Simulation summary

Formula  Space group  System  Functional  Remark  Result
AuLu2  No. 62  at the r2SCAN equilibrium geometry, lattice constants ordered b < a < c  HSE06 + Boltzmann transport with a constant mean free path  not checked against measurements  transverse Lorentz-force magnetoresistance Δρ/ρ (mean over three axes, B × MFP = 100 T nm) 3.3 %; transverse Lorentz-force magnetoresistance Δρ/ρ (mean over three axes, B × MFP = 1000 T nm) 79 %; longitudinal orbital magnetoresistance Δρ/ρ at Bℓ = 100 T nm, averaged over three axes 1.7 %; longitudinal orbital magnetoresistance Δρ/ρ at Bℓ = 1000 T nm, averaged over three axes 29 %
Al3Pt2  No. 164  substitutional O (O_Pt) in the off-centre configuration  RPBE  not checked against measurements  relative formation energy of O (most stable site = 0) under extreme Pt-rich conditions, at which a native defect forms at no energy cost 0.00 eV; relative formation energy of O (most stable site = 0) under extreme Al-rich conditions, at which a native defect forms at no energy cost 0.00 eV; relative formation energy of O (most stable site = 0) at chemical potentials midway between the two limits 0.00 eV
gas-phase reaction BMe2(dmp) → BMe2 + dmp  -  dmp: 3-dimethylaminopropyl  a collision-limit estimate on r2SCAN-D4//PBE0-D3(BJ)  not checked against measurements  upper limit of log10 k∞ (k∞ in s⁻¹) at 200 °C -26.0; upper limit of log10 k∞ (k∞ in s⁻¹) at 300 °C -17.5; upper limit of log10 k∞ (k∞ in s⁻¹) at 400 °C -11.5
wurtzite-phase Al0.67Sc0.33N (0001) layer between two grounded Ti-terminated TiN (111) contacts  -  8 cation planes thick, ordered alloy with zigzag chains of the rarer cation, rock-salt TiN strained to fit the film, abrupt single-domain model, with 1/3 N removed for each outermost cation at its top interface, polarized away from the top interface, planes counted from the interface that the polarization points away from  r2SCAN+rVV10  not checked against measurements; the electrode is strained by up to 5.6%  layer-projected DOS at the Fermi energy, cation layer 7 0.0071 per eV per cation; layer-projected DOS at the Fermi energy, cation layer 8 0.022 per eV per cation
S⁻ formation from gaseous GeS2 by electron-induced ion-pair dissociation, leaving GeS⁺  -  -  PBE0-D3(BJ)//ωB97X-D3(BJ)  not checked against measurements  thermochemical threshold at 0 K 10.59 eV
amorphous phase of In-Ga-Zn-O with 2:1:3 cation stoichiometry  -  Zn atom (bonded to 5 O at 1.91 to 2.45 Å), no defects, quench #2  HSE06 on r2SCAN geometries  such values missed their lab check; a learned potential made the glass  ⁶⁷Zn NMR quadrupolar coupling parameter C_Q -23.1 MHz
GaInO4Zn  No. 10  Ga-site Ir, Ga and Zn ordered in rows, charge +3, spin 1/2, about Cs symmetry, nucleus: In with 6 O at 2.12 to 2.31 Å, 3.71 Å from the atom with the most spin, mean of 2 alike  r2SCAN on HSE06 geometries  -  local spin population from Voronoi analysis 0.001 electrons
cation-deficient wurtzite Zn0.67Mg0.33O with 2.08% of cation sites vacant to compensate Ti on 2.08% of cation sites  -  0 GPa, Zn30Mg16TiO48 quasirandom supercell, single configuration  r2SCAN+rVV10  -  ρ 4.661 g/cm^3; effective frequency of polar phonons polarized perpendicular to c 433 cm⁻¹; effective frequency of polar phonons polarized along c 389 cm⁻¹
clean Si(001)-(2×1) with a subsurface As atom under the reaction site  -  reaction PH3(g) → PH2* + H* (dissociative adsorption) at the two atoms of one dimer (bare Si and bare Si), 2.36 nm² surface cell  RPBE//r2SCAN+rVV10  not checked against measurements; its electronic state is in doubt  energy change on going from the separated reactants to the product -1.56 eV
alpha-AlF3  -  F-site Si  r2SCAN with HSE06 band edges  an unsure finite-size correction; such peaks were too low in GaN  photoluminescence peak energy for radiative recombination of a conduction-band electron with the defect in charge state +2 3.62 eV
AsGa  No. 216  thallium on a gallium site at a coherent twin boundary (CTB) on (111), rotation-type twin, net charge 0, vs. the equivalent bulk site  HSE06 on r2SCAN geometries (VASP)  not checked against measurements  segregation energy E_seg (negative if favourable) in locally hexagonal stacking, 1.2 Å from the fault centre on the anion-face side -0.030 eV; site energy ΔE in a cubic stacking environment, 2.0 Å from the centre of the planar defect towards the cation-terminated face -0.002 eV
gaseous trimethoxoaluminium (Al(OMe)3)  -  C atom (bonded to 3 H and O; one of 3 alike), isolated-molecule calculation  r2SCAN on r2SCAN+rVV10 geometries  -  Bader charge on C in the ground state 0.53 e; Bader atomic charge q(C) in the core-hole final state, hole charge counted -0.54 e
zinc-blende BP  F-43m  Co on B's site  r2SCAN with HSE06 band edges  less sure for a partly filled d or f shell; this method missed its lab check  E(0/+) - E_VBM 0.75 eV; E_CBM - E(0/+) 1.22 eV; E(−/0) - E_VBM 1.38 eV; E_CBM - E(−/0) 0.58 eV
N_O defect in a-In-Ga-Zn-O with a cation ratio of In:Ga:Zn = 3:1:1  -  O site originally coordinated by two Zn at 2.00 and 2.06 Å and two In at 2.12 and 2.21 Å  DD-PBE0  a learned potential made the glass; not checked against measurements, and a related check on crystals missed; a single hole may be bound too weakly; one site in one model  effective U of the defect -0.25 eV
aqueous [Cu(H2PO4)2(H2O)4]  -  octahedral, doublet, ligand bound by 2 phosphoryl O, protonated at phosphoryl O ×4; ligand, in any protonation state: phosphate  B3LYP-D4/C-PCM with no outer waters  -  maximum harmonic vibrational wavenumber 3840 cm⁻¹
electron-induced fragmentation of a free Mn(OAc) molecule into a singly charged manganese cation, neutral OAc and 2 outgoing electrons  -  -  r2SCAN-D4//ωB97X-D3(BJ)  not checked against measurements  thermochemical threshold at 0 K 10.88 eV
wurtzite GaN with Zn on 4.17% of the cation sites and Zr on 4.17% of the cation sites  -  stress-free, one quasi-random Ga44Zn2Zr2N48 cell  LDA  not checked against measurements  stiffened longitudinal acoustic velocity along c 7.84 km/s
clean Ge(111)-2×2 with adatoms  -  reaction AsH3(g) → AsH2* + H* (dissociative adsorption; AsH2 goes to the Ge adatom and H to the Ge rest atom) at an adatom and the nearest rest atom (bare Ge and bare Ge), 1.66 nm² cell  r2SCAN+rVV10  -  As-Ge internuclear distance across the new bond in the optimized product structure 2.47 Å; H-Ge internuclear distance across the new bond in the optimized product structure 1.54 Å
Ti(NMe2)4 adsorbed on bare C54-TiSi2(001)  -  coverage 0.64 per nm², intact  r2SCAN+rVV10  not checked against measurements; partly dissociated, with a bond stretched by over 18%; the thin slab distorts; the surface is metastable, as it has a lower form  adsorbate binding energy Eb (more negative = stronger binding) -2.95 eV
elementary step CH3C(CH)OH* + * → CH3C(CH)O* + H* on Cu(111)  -  -  harmonic transition-state theory on rev-vdW-DF2  this method missed its lab check on barriers  base-10 logarithm of the forward reaction rate constant in s⁻¹ at 200 °C 6.3; base-10 logarithm of the forward reaction rate constant in s⁻¹ at 300 °C 7.5; base-10 logarithm of the forward reaction rate constant in s⁻¹ at 400 °C 8.3; log10 of the backward rate constant in site⁻¹ s⁻¹ at 300 °C and unit coverages 5.8
an isolated pair of neutral N and Rh atoms  -  lowest electronic state found, relative to the separate atoms  scalar-relativistic LDA  not checked against measurements  interaction energy ΔE_int at 0.15 Å 10317.9 eV; interaction energy ΔE_int at 0.2 Å 6055.9 eV; interaction energy ΔE_int at 0.25 Å 3795.3 eV; interaction energy ΔE_int at 0.3 Å 2475.2 eV; interaction energy ΔE_int at 0.35 Å 1679.0 eV; interaction energy ΔE_int at 0.4 Å 1182.5 eV
AlPt  No. 198  free-standing wire, 0.87 nm across and running along [100],, Al10Pt10 per period, 20 atoms in total  PBEsol + non-self-consistent spin-orbit coupling on rescaled r2SCAN geometries  -  N(EF) 0.377 states/(eV atom)
CrB-type BNb  -  -  HSE06  not checked against measurements  areal ballistic conductance for transport normal to the (111) plane 0.497 ×10¹⁵ S/m²; ballistic conductance per area, mean over all planes 0.514 ×10¹⁵ S/m²
gaseous C2N2  -  name: cyanogen  PBE0-D3(BJ)//ωB97X-D3(BJ)  -  IE_v 13.26 eV; adiabatic ionisation energy 13.02 eV